Computed values

We ran GGA-PBEsol on CeO₂ (cerium oxide) (P4₂/mnm, No. 136) and found that its static permittivity is 25.2. When CeO2 (phase not stated) is measured, the static permittivity is 20.3 (ceramic, 30 K, at 5.5 GHz).
We ran r²SCAN on AlN (aluminum nitride) (using the GaN cell parameters) and found that its static permittivity is 9.1. Experiment gives unstrained AlN (P63mc) a static permittivity of 8.8 (298 K).
We ran GGA-PBE on alpha-quartz SiO₂ (P3₂21, No. 154) ((0001) in-plane biaxial strain of +1.6%, no out-of-plane cell relaxation) and found that its static permittivity is 4.5. As measured, unstrained SiO2 (hexagonal, P3121) has a static permittivity of 4.5 (at 1 MHz).
We ran GGA-PBE on anatase TiO₂ (I4₁/amd, No. 141) and found that its static permittivity is 59.4. In experiments on it, the static permittivity is 31 (anatase, average over directions).